Formula, Symmetry, Case, Theory, Remark, Result
In4GeS4, #205, -, r2SCAN, -, conduction-band density of states effective mass 0.17 mₑ; density of states effective mass of holes mdh 2.71 mₑ; smallest splitting between the lowest and next conduction bands near the conduction band minimum 0.97 eV; smallest principal value of the conduction-band effective mass tensor 0.18 mₑ; maximum directional electron effective mass 0.18 mₑ; energy of the lowest opposite-spin conduction state above the conduction band minimum 0.00 eV
OsSi (210) surface, #221, -, LDA, -, γ_surf 2.55 J/m2
SrCu3Al5, #62, -, "r²SCAN, from the Fermi surface", -, directionally averaged Drude plasma energy 4.01 eV
TlWCl6, #8, -, r2SCAN, -, bulk modulus B 11 GPa
Mg2SnN, P63/mmc, (0001) surface, RPBE, -, RPBE ΔE_ads(*H) -0.29 eV
Pd3Bi2Te2, #12, -, r2SCAN, -, total magnetic moment per atom 0.00 Bohr magnetons per atom
Zr2Pd2Au, #63, "neutral vacant Pd site (Va_Pd), Pd-rich", r2SCAN, -, formation energy E_f 2.23 eV
ordered W0.5Mo0.5, #227, Sn as a dilute alloying solute, r2SCAN, -, tin heat of solution 1.25 eV; enthalpy of solution of Sn at saturation 1.25 eV; Sn impurity relaxation volume Ω_rel 3.6 Å³
ordered Hf0.25Zr0.75 (11-21) surface, #194, -, r2SCAN, "on (11−21), next to Hf and Zr", DFT-r2SCAN energy of side-by-side H2O dissociation products -3.77 eV
Sc5TaN6, C2/m, -, PBEsol, -, density 6.23 g/cm^3; decomposition energy (negative if stable) 1 meV/atom; DOS at the Fermi level 0.19 per eV per atom
Ba2Ag2Se3, C2/m, -, an optimally tuned hybrid (PBE-based), -, optimally tuned αSR 35.4 %; WF spread Ω for the orbital used to tune the hybrid 2.90 Å²
Na5BaI7, Cmcm, (010) surface, r²SCAN+rVV10, -, γ_surf 0.29 J/m2
LiSc2Os, #225, -, r²SCAN+rVV10, -, density 6.97 g/cm^3; decomposition energy (negative if stable) 9 meV/atom; cohesive energy 4.96 eV/atom; DOS at the Fermi level 0.71 per eV per atom
Y2ScRu (111) surface, #62, -, r2SCAN, -, work function φ 2.88 eV
Sr16ScRh7Ta8O48, #87, -, r²SCANh, -, formation energy -2.87 eV/atom
Zn2AlO2N, #36, -, "HSE06 with spin-orbit coupling where it matters, over all directions", -, electron effective mass 0.30 mₑ
anosovite-type Ta3N5, -, -, r²SCAN+rVV10, -, bulk modulus B 264 GPa
Y7Cu16IrO32, #5, -, r²SCAN+U, -, formation energy -1.77 eV/atom
NaBa3VO6, #167, -, r2SCAN, -, shear modulus of elasticity 46 GPa; E 118 GPa
Zr3Ti2Ge3 (10-10) surface, #193, -, r2SCAN, -, γ_surf 2.11 J/m2
Ba2SeO5, #107, -, HSE06, -, theoretical direct band gap 3.86 eV; theoretical energy gap including spin-orbit interaction 3.86 eV
ordered CuIn0.0625Al0.9375Se1.5S0.5, #1, -, HSEsol, -, theoretical energy gap including spin-orbit interaction 2.29 eV; density 4.65 g/cm^3; decomposition energy (negative if stable) 7 meV/atom
Cu3Au-type Mg3In, -, -, r2SCAN, -, atomic volume 22.1 A^3/atom
Ba3AsP2, P-62m, -, r²SCAN+rVV10, -, shear modulus of elasticity 18 GPa; E 46 GPa
Ca2Cu17 (10-11) surface, #166, sites: 1, "RPA, on RPBE's structures", relaxed again to a volume 8% larger than its try's, hydrogen adsorption energy in the random phase approximation -0.42 eV
MAX-phase Zr2InN (0001) surface, -, -, r2SCAN, "on the Zr side of (0001), nearest to Zr", DFT-r2SCAN reaction barrier for H2O dissociation from the adsorbed molecular precursor 0.07 eV; ETS for H2O dissociation in r2SCAN -0.726 eV
GaAl2N3, #8, -, HSE06, -, HSE06 bulk modulus 208 GPa; shear modulus calculated with the HSE06 hybrid functional 125 GPa; Young's modulus E from the HSE06 hybrid functional 313 GPa
La4Se2I3, P-3m1, -, "r²SCAN+rVV10, for its lowest face", -, E_surf 0.11 J/m2; work function Φ 3.83 eV
Hf8F, #164, spin polarisation off, r2SCAN, -, density 13.05 g/cm^3; cohesive energy 6.21 eV/atom; DOS at the Fermi level 0.566 per eV per atom
Ge2Te3, C2/m, -, r²SCAN+D4, -, total magnetic moment per atom 0.00 Bohr magnetons per atom
MoCr7, #166, -, r2SCAN, -, shear modulus of elasticity 117 GPa; E 263 GPa
MgAg6Al, #123, -, r2SCAN, -, atomic volume 17.0 A^3/atom